Calculated properties

We ran ωB97M-V//ωB97X-D3(BJ) on the reaction IrO(OH)⁺(g) → IrO(g) + OH⁺(g) (remark: not checked against measurements; unsure, as CCSD(T) disagrees; a ground state's spin is unsure) and found that its ΔE of dissociation at 0 K is 7.68 eV. We ran ωB97M-V//ωB97X-D3(BJ) on the gas-phase dissociation (CH2SiCl2)2⁺ → C2H4Cl3Si2 (SMILES Cl[Si]1C[Si](Cl)(Cl)C1) + Cl⁺ (parent molecule: 1,1,3,3-tetrachloro-1,3-disilacyclobutane) (remark: not checked against measurements) and found that its ΔE of dissociation at 0 K is 8.06 eV. We ran ωB97M-V//ωB97X-D3(BJ) on the gas-phase dissociation MoCp2Cl2⁻ (in loosely held pieces) → MoCpCl2 + Cp⁻ (remark: not checked against measurements) and found that its ΔE of dissociation at 0 K is 2.49 eV. When the gas-phase dissociation P(iPr)Cl2⁺ → PCl2⁺ + iPr is calculated with ωB97M-V//ωB97X-D3(BJ) (remark: not checked against measurements), the ΔE of dissociation at 0 K is 2.52 eV. When the reaction HfF3Cl⁺(g) → HfF2Cl(g) + F⁺(g) is calculated with ωB97M-V//ωB97X-D3(BJ) (remark: not checked against measurements), the ΔE of dissociation at 0 K is 12.28 eV. We ran ωB97M-V//ωB97X-D3(BJ) on the gas-phase reaction GeH3(OH)⁻ → GeH3 + OH⁻ (remark: not checked against measurements; the ion is at best metastable) and found that its ΔE of dissociation at 0 K is 1.77 eV. We ran ωB97M-V//ωB97X-D3(BJ) on the gas-phase dissociation tBuOH⁺ → OtBu⁺ (rearranged) + H (parent molecule: tert-butanol) (remark: not checked against measurements) and found that its ΔE of dissociation at 0 K is 0.67 eV. When H⁻ formation from gas-phase Al(O)H⁻ by neutral loss of AlO is calculated with ωB97M-V//ωB97X-D3(BJ) (remark: not checked against measurements), the ΔE of dissociation at 0 K is 3.26 eV. We ran ωB97M-V//ωB97X-D3(BJ) on the gas-phase dissociation ZnMe(CF3)⁻ → ZnMe⁻ + CF3 (remark: not checked against measurements) and found that its ΔE of dissociation at 0 K is 2.63 eV. We ran ωB97M-V//ωB97X-D3(BJ) on the gas-phase dissociation Bi(OtBu)3⁻ → Bi(OtBu)2 + OtBu⁻ (remark: not checked against measurements) and found that its ΔE of dissociation at 0 K is 1.91 eV. When the gas-phase dissociation BCl2(O2CH)⁺ → BCl2⁺ + O2CH is calculated with ωB97M-V//ωB97X-D3(BJ) (remark: not checked against measurements), the ΔE of dissociation at 0 K is 2.35 eV. We ran ωB97M-V//ωB97X-D3(BJ) on the gas-phase dissociation AlMe(NHtBu)⁺ → Al(NHtBu) + CH3⁺ (remark: not checked against measurements) and found that its ΔE of dissociation at 0 K is 5.60 eV. We ran ωB97M-V//ωB97X-D3(BJ) on the dissociation of CF3CF2CHF2⁺ into CHF2CF2⁺ and CF3 in the gas phase (parent molecule: 1,1,1,2,2,3,3-heptafluoropropane) (remark: not checked against measurements) and found that its ΔE of dissociation at 0 K is 1.11 eV. We ran ωB97M-V//ωB97X-D3(BJ) on the gas-phase dissociation Ta(NtBu)(NMe2)3⁻ → Ta(NtBu)(NMe2)2 + NMe2⁻ (remark: not checked against measurements; the ion is at best metastable) and found that its ΔE of dissociation at 0 K is 3.20 eV. When the gas-phase dissociation Sn(iPr)(NMe2)⁺ → Sn(NMe2)⁺ + iPr is calculated with ωB97M-V//ωB97X-D3(BJ) (remark: not checked against measurements), the ΔE of dissociation at 0 K is 1.14 eV. When the gas-phase dissociation CF3CH2CHF2⁻ (rearranged) → CHF2CH2⁻ (as loosely held pieces) + CF3 (parent molecule: 1,1,1,3,3-pentafluoropropane) is calculated with ωB97M-V//ωB97X-D3(BJ) (remark: not checked against measurements; the ion is at best metastable), the ΔE of dissociation at 0 K is 1.99 eV. We ran ωB97M-V//ωB97X-D3(BJ) on the gas-phase dissociation CF3CH2CHF2⁺ → CF3CH2⁺ (rearranged) + CHF2 (parent molecule: 1,1,1,3,3-pentafluoropropane) (remark: not checked against measurements; the ion is at best metastable) and found that its ΔE of dissociation at 0 K is 0.97 eV. When the gas-phase dissociation Hf(MeCp)(NMe2)2⁻ → Hf(MeCp)(NMe2)⁻ + NMe2 is calculated with ωB97M-V//ωB97X-D3(BJ) (remark: not checked against measurements; more diffuse functions might bind the anion more), the ΔE of dissociation at 0 K is 3.63 eV. We ran ωB97M-V//ωB97X-D3(BJ) on the reaction SnH2(C2H4)⁺(g) → SnH2(g) + C2H4⁺(g) (remark: not checked against measurements) and found that its ΔE of dissociation at 0 K is 3.07 eV. When the gas-phase dissociation Re(O)Me⁺ → ReMe + O⁺ is calculated with ωB97M-V//ωB97X-D3(BJ) (remark: not checked against measurements; includes a large, rough spin-orbit shift; a ground state's spin is unsure), the ΔE of dissociation at 0 K is 11.68 eV. We ran ωB97M-V//ωB97X-D3(BJ) on the reaction CoCl(CO)3⁺(g) → Co(CO)3(g) + Cl⁺(g) (remark: not checked against measurements; a ground state's spin is unsure) and found that its ΔE of dissociation at 0 K is 8.39 eV. When the gas-phase dissociation CFCl3⁻ (much stretched) → CFCl2 + Cl⁻ is calculated with ωB97M-V//ωB97X-D3(BJ) (remark: not checked against measurements), the ΔE of dissociation at 0 K is 0.48 eV. When the gas-phase dissociation InMe(nBu)⁻ → InMe + nBu⁻ is calculated with ωB97M-V//ωB97X-D3(BJ) (remark: not checked against measurements), the ΔE of dissociation at 0 K is 2.24 eV. When removal of one neutral fluorine atom from MoF2Cl2⁺ in vacuum to leave MoFCl2⁺ is calculated with ωB97M-V//ωB97X-D3(BJ) (remark: not checked against measurements), the ΔE of dissociation at 0 K is 4.54 eV. When the gas-phase dissociation WO(NH2)2⁻ → W(NH2)2 + O⁻ is calculated with ωB97M-V//ωB97X-D3(BJ) (remark: not checked against measurements; a ground state's spin is unsure), the ΔE of dissociation at 0 K is 7.05 eV. When the gas-phase dissociation MoO2Cl(OMe)⁻ → MoO2(OMe)⁻ + Cl is calculated with ωB97M-V//ωB97X-D3(BJ) (remark: not checked against measurements), the ΔE of dissociation at 0 K is 4.38 eV. We ran ωB97M-V//ωB97X-D3(BJ) on the gas-phase dissociation Ru(acac)2⁻ → Ru(acac)⁻ + acac (acac: acetylacetonato) (remark: not checked against measurements) and found that its ΔE of dissociation at 0 K is 4.85 eV. We ran ωB97M-V//ωB97X-D3(BJ) on removal of one neutral iodine atom from SnF3I⁺ in vacuum to leave SnF3⁺ (remark: not checked against measurements) and found that its ΔE of dissociation at 0 K is 1.95 eV. When the reaction PO2H⁺(g) → PO2(g) + H⁺(g) is calculated with ωB97M-V//ωB97X-D3(BJ) (remark: not checked against measurements), the ΔE of dissociation at 0 K is 4.56 eV. When the reaction AsOBr3⁺(g) → AsBr3(g) + O⁺(g) is calculated with ωB97M-V//ωB97X-D3(BJ) (remark: not checked against measurements), the ΔE of dissociation at 0 K is 6.59 eV. When the gas-phase dissociation ZrF2(NMe2)2⁺ → ZrF(NMe2)2 + F⁺ is calculated with ωB97M-V//ωB97X-D3(BJ) (remark: not checked against measurements), the ΔE of dissociation at 0 K is 16.51 eV. We ran ωB97M-V//ωB97X-D3(BJ) on the reaction Te(SH)2⁺(g) → Te(SH)(g) + SH⁺(g) (remark: not checked against measurements) and found that its ΔE of dissociation at 0 K is 4.22 eV.